{"compound": "barium palladium sulfide (BaPd2S4)", "space_group": "P21/m", "system": "arsenic-on-sulfur substitution (As_S), site 2e at 0.03 0.25 0.79, in the growth that favours it most", "method": "r²SCAN with HSE06 band edges", "charge-state -1 formation energy (EF at the VB maximum) [eV]": 1.99}
{"compound": "CdInPS", "space_group": "R3m", "system": "interstitial hydrogen (H_i)", "method": "HSE06", "(+/0) level relative to the valence band maximum [eV]": 1.56, "(+/0) level's depth below the conduction band minimum [eV]": 0.01}
{"compound": "Pt7Cu", "space_group": "Fm-3m", "system": "(110) surface, ending in 4 Pt over Pt3Cu and, on the other side, ending in Pt3Cu over 4 Pt", "method": "r2SCAN", "averaged surface energy E_surf [J/m²]": 2.14, "mean surface stress (fxx + fyy)/2 (tension positive) [N/m]": 2.1}
{"compound": "BiVO4", "space_group": "Pbcn", "system": "interstitial H", "method": "HSE06", "(+/0) level relative to the valence band maximum [eV]": 2.24, "(+/0) level's depth below the conduction band minimum [eV]": 1.49}
{"compound": "Y6PdZn5", "space_group": "Immm", "system": "(011) surface, ending in Y over Zn and Y", "method": "r2SCAN", "electron work function [eV]": 3.11}
{"compound": "Dy2OS2", "space_group": "P21/c", "system": "magnesium-on-dysprosium substitution (Mg_Dy), site 4e at 0.08 0.14 0.32", "method": "r²SCAN with HSE06 band edges", "remark": "further charges may be stable", "PL FWHM (300 K, electron capture, initial charge 0) [eV]": 0.49}
{"compound": "4H-silicon carbide", "system": "pair made of an aluminum-on-silicon substitution and a vacant silicon site (Al_Si–Va_Si)", "method": "HSE06", "remark": "Al_Si–v_Si(-4) may not be converged; Al_Si–v_Si can rearrange into a lower defect; shallow levels aren't counted", "q_min (most negative stable charge) [e]": -4}
{"compound": "In2O3", "space_group": "Pbca", "system": "(010) surface, ending in O over O and O, from the bulk band edges", "method": "HSE06", "ionization potential (IP) [eV]": 7.98, "lab value": "In2O3 (Ia-3): ionisation energy 8.15 eV"}
{"compound": "D03 Cu3Al", "system": "dilute limit of Ir doping", "method": "r2SCAN", "remark": "it replaces Cu", "dissolution enthalpy under solute-saturated conditions [eV]": 0.84, "volume change [Å³ per solute atom]": 3.2}
{"compound": "ZnIn2Se2S2", "space_group": "P1", "system": "Fe on Zn's site", "method": "HSE06", "(+/0) level relative to the valence band maximum [eV]": 0.49, "(+/0) level's depth below the conduction band minimum [eV]": 1.69}
{"compound": "Pb2Sb2Te5", "space_group": "P-3m1", "method": "r²SCAN+rVV10", "ΔHf [eV/atom]": -0.28}
{"compound": "KB21H18", "space_group": "C2", "system": "vacant hydrogen site (Va_H), site 4c at 0.24 0.78 0.23", "method": "r²SCAN with HSE06 band edges", "zero-phonon transition energy for hole capture by the q = 0 defect [eV]": 2.92, "lattice reorganization energy λ (h⁺ capture, initial q = 0) [eV]": 1.18, "mean phonon energy Eph for capture of a hole by the 0 charge state [meV]": 62, "lower bound on the Huang–Rhys factor S for hole capture in charge state 0": 19.0, "classical barrier for nonradiative hole capture in charge state 0 [eV]": 0.64, "PL peak position for radiative hole capture by the 0 charge state [eV]": 1.74}